We ran RPBE on Si replacing Al at the metastable variant of the coincidence interface between θ-CuAl2(001) with Al termination and WC-type TaN(0001) with Ta termination (areal solute density 1/1.08 nm⁻², commensurate 3:15 surface cells, θ = 15°, ε(TaN) = 0.1%, -3.7%) (remark: not checked against measurements; an idealized interface, with no sites tried inside the TaN; the clean interface may be only metastable) and found that its E_seg,min (from a substitutional site in bulk CuAl2, negative if bound) is -0.34 eV. We ran RPBE on Ge substituting for Cu at the (101)[010] symmetric tilt grain boundary in θ-CuAl2 (one solute atom per 0.92 nm²) (remark: not checked against measurements; a lower structure of the clean boundary exists) and found that its E_seg,min (from a substitutional site in bulk CuAl2, negative if bound) is -0.07 eV.